Simulation summary

tetragonal zircon bismuth vanadium tetraoxide, W-on-vanadium substitution, site fraction 1/6
functional: DFT (r2SCAN)
net magnetic moment of the simulation cell (spin only): 1 μB
maximum spin magnetic moment on a single atom: 0.322 μB

tetragonal NbSbTa2 (space group P42/mmc, No. 131), neutral Nb monovacancy, 32-atom cell, chemical potentials of the pure elements
functional: hybrid DFT (HSE06)
remark: doubtful: it includes the strain energy of another functional's geometry
defect formation energy: 3.16 eV

hexagonal Co7Rh3 (space group P-6m2, No. 187)
functional: HISS
remark: doubtful: the cells may be in different spin or electronic states, so their differences needn't come from the stated change
density of states N(E) averaged over approximately EF ± 0.4 eV: 0.281 states/eV per atom
degree of spin polarisation around EF: -9.55 %
maximum spin magnetic moment on a single atom: 2.265 μB

tetragonal bismuth oxyselenide (Bi2O2Se) (space group I4/mmm, No. 139), Cd-on-Bi substitution, site fraction 1/10
functional: MACE-MPA-0+D3(BJ) (machine-learned potential)
substitution energy: 0.90 eV

tetragonal Cu2InPd (space group P4/mmm, No. 123), Pt-on-Cu substitution, site fraction 1/16
functional: hybrid DFT (HSE06)
substitution energy: -0.90 eV

monoclinic Cl4KRbTl2 (space group P2/m, No. 10), neutral K on the Rb site, 32-atom cell, chemical potentials of the pure elements
functional: DFT (r2SCAN)
defect formation energy: -0.04 eV

tetragonal GaPdRuZr (space group I-4m2, No. 119)
functional: DFT (LDA)
density of states N(E) averaged over approximately EF ± 0.4 eV: 0.361 states/eV per atom

tetragonal N5Zr4(100) surface (space group I4/m, No. 87), 3.6 Å thick film
functional: DFT (r2SCAN)
remark: doubtful
E_vac − EF: 2.14 eV

rhombohedral AsAuBi2 (space group R3m, No. 160), Sn-on-Bi substitution (site 1 of 2), with 12.5% tin
functional: HSE03
density of states N(E) averaged over approximately EF ± 0.4 eV: 0.409 states/eV per atom

trigonal NiPd2Te6 (space group P-31m, No. 162), neutral Te monovacancy, 27 atoms per supercell
functional: DFT-PBEsol
density of states N(E) averaged over approximately EF ± 0.4 eV: 0.525 states/eV per atom

AcFBrI (space group R3m)
functional: HSE06+D3(BJ)
calculated smallest valence-to-conduction band gap at the same k-point: 4.599 eV

rhombohedral Bi2CaO6Sn (space group R3, No. 146), Sb-on-Sn substitution, site fraction 1/4
functional: DFT (r2SCAN)
remark: doubtful
substitution energy: 2.44 eV

YWN3 (space group C2/m), (010) surface, 5.3 Å film
functional: r²SCAN+SOC
surface energy γ: 1.62 J/m2

monoclinic AlAsGeSr2(010) surface (space group P21/m, No. 11), 12.8 Å thick film
functional: DFT (r2SCAN)
calculated smallest valence-to-conduction band gap at the same k-point: 0.495 eV

LiNbOsSn (space group F-43m), (110) surface, 11.1 Å film
functional: rev-vdW-DF2
remark: doubtful: it includes the strain energy of another functional's geometry
surface energy γ: 2.03 J/m2

orthorhombic AgMo3(010) surface (space group Cmmm, No. 65), 6.5 Å thick film
functional: DFT (r2SCAN)
avg. NN distance rNN: 2.656 Å
film thickness measured between the outermost atomic centers: 4.568 Å
min. internuclear distance: 2.597 Å

monoclinic Ga2In2N5Sc (space group Cm, No. 8)
functional: RPA@r²SCAN
formation energy from the elements: -0.55 eV per atom

tetragonal AsScSr (space group P4/nmm, No. 129), neutral As monovacancy, 48-atom cell, chemical potentials of the pure elements
functional: DFT-PBEsol
defect formation energy: 3.87 eV

Pd8Au (space group I4/mmm), (100) surface, 16.5 Å film
functional: DFT-PBEsol
surface energy γ: 1.94 J/m2

orthorhombic Au3Yb(100) surface (space group Pmmn, No. 59), 7.4 Å thick film
functional: BEEF-vdW
remark: doubtful: it includes the strain energy of another functional's geometry
surface energy γ: 0.71 J/m2

monoclinic lanthanum diarsenide (LaAs2) (space group P21/c, No. 14), (010) surface plane, 6.8 Å thick film
functional: DFT (r2SCAN)
avg. NN distance rNN: 2.667 Å
film thickness measured between the outermost atomic centers: 5.470 Å
min. internuclear distance: 2.423 Å

orthorhombic CdMgTe6Zn4 (space group Pmm2, No. 25), neutral Te monovacancy (site 5 of 6), 24-atom cell, chemical potentials of the pure elements
functional: DFT (r2SCAN)
defect formation energy: 3.29 eV

Ta2V2Si4AsP3 (space group I4mm)
functional: SevenNet-0 (machine-learned potential)
vt (polycrystal): 2.338 km/s
Debye characteristic temperature from elastic data: 322.3 K

tetragonal Au5InMn (space group P4/mmm, No. 123), Mg-on-In substitution, site fraction 1/4
functional: PBEsol+DMFT
largest paramagnetic-state d-shell local moment at long times: 3.938 μB
largest instantaneous d-electron local moment: 4.008 μB

Zr2Pt4S6AsSe5 (space group Cm), far pair
functional: GFN1-xTB (tight binding)
density of states N(E) averaged over approximately EF ± 0.4 eV: 0.374 states/eV per atom

tetragonal HfNi4P2 (space group P42/mnm, No. 136)
functional: DFT (r2SCAN)
formation energy from the elements: -0.80 eV per atom

cubic AlMnRh2 (space group Fm-3m, No. 225), Ni-on-Mn substitution, site fraction 1/8
functional: AM05
density of states N(E) averaged over approximately EF ± 0.4 eV: 0.621 states/eV per atom
degree of spin polarisation around EF: 57.00 %
net magnetic moment of the simulation cell (spin only): 30.61 μB
maximum spin magnetic moment on a single atom: 3.413 μB

double perovskite AlCa2NbO6(010) surface, 5.4 Å thick film
functional: hybrid DFT (HSE06)
ionization energy: 6.01 eV

triclinic Ga2SSe3Zn (space group P1, No. 1), Li-on-Zn substitution, site fraction 1/5
functional: PBEsol+D3(BJ)
remark: doubtful: it includes the strain energy of another functional's geometry
substitution energy: -0.04 eV

CdI4V, neutral vanadium on the I site (next to 1 Cd and 2 V) in a sheet, 36 atoms per supercell
functional: DFT (r2SCAN)
remark: doubtful: the run may have ended in a false, metastable or unconverged electronic or spin state
electron affinity: 3.87 eV

tetragonal AgPdSc2(110) surface (space group P4/mmm, No. 123), 7.0 Å thick film
functional: hybrid DFT (HSE06)
remark: doubtful: the k-mesh, or the interpolation on it, may be too coarse
density of states N(E) averaged over approximately EF ± 0.2 eV: 0.635 states/eV per atom

TaMoSi, (010) film, about 12 Å thick ({100} on the underlying tetragonal axes), with Ti for the outermost Ta
functional: DFT-PBEsol
magnetic moment: 0.10 μB/atom